{"compound": "Cs1 Rb1 Te2", "space_group": "Pmc2₁, no. 26", "method": "r2SCAN meta-GGA", "average distance between Rb and its 11 nearest neighbours [angstrom]": 3.921}